{"formula": "OH⁻-mediated Si–O bond scission in the SiO₂ model cluster Si(OH)₃-OSiH₃ in water", "case": "no further explicit waters, etchant at 1 mol/L, associative path", "xc": "DLPNO-CCSD(T)/CBS//B3LYP-D4 plus ωB97M-V/SMD solvation", "remark": "this method missed its lab check; with so few waters the separated reactants lie too high, so the etchant seems too reactive", "G_rel of the reactant complex (RC) at 25 °C, with the infinitely separated reactants set to zero [kJ/mol]": -52.7, "free energy of the Si–O bond-forming transition state TS1 relative to the isolated reactants at 25 °C [kJ/mol]": 4.1, "Gibbs free energy of the intermediate (adduct) relative to the separated reactants at 25 °C [kJ/mol]": -44.5, "ΔG(isolated reactants → transition state 2) for cleavage of the Si–O bond at 25 °C [kJ/mol]": -20.2, "Gibbs free energy change from the separated reactants to the product complex at 25 °C [kJ/mol]": -46.8}